{"compound": "Ti2Pt8Zn3InGa2", "space_group": "I4/mmm, no. 139", "method": "DFT (PBEsol)", "electronic DOS in a window of about ±0.4 eV centered on the Fermi energy [states/eV per atom]": 0.388}